Formula; Space group; Case; Theory; Density of states N(E) averaged over approximately E_F ± 0.4 eV [states/eV per atom]
ZrTaMo14; Cmmm; neutral Mo vacancy (site 1 of 6), 32-atom cell; GGA-PBEsol; 0.678
tetragonal In1 La4 Te3; I4/mmm; neutral interstitial indium, 32-atom cell; HSE12s; 0.397
Y2Zn4GaAl3; P-4m2; Cd substituting for Ga, 1 in 4; GGA-PBEsol; 0.274
hexagonal Mo3 Se8 Ti1; P-6m2; iodine incorporated on the selenium sublattice (site 2 of 4), 1 in 24; r²SCAN; 0.298
BaHf4S8; R-3m; neutral Hf interstitial, 26-atom cell; HSE; 0.268
monoclinic Cu8 Mg1 Y3; Cm; palladium incorporated on the copper sublattice (site 3 of 4), 1 in 24; HSE; 0.471
Cu2Al3; P-3m1; As substituting for Cu, 1 in 12; WC; 0.279
Mg3TiZn8; P3m1; Cd substituting for Mg (next to 4 Mg and 12 Zn), 1 in 9; r2SCAN+SOC; 0.467